Computed values

AlWO$_{4}$ (100) surface in Cmmm, #65, 12.7 Å film; hybrid DFT (HSE06) (remark: doubtful: it includes the strain energy of another functional's geometry); γ$_{surf}$ 2.12 J/m2
Ga$_{2}$Ir$_{2}$LaSr (11-20) surface in P-3m1, #164, 6.4 Å film; DFT (PBEsol); γ$_{surf}$ 1.22 J/m2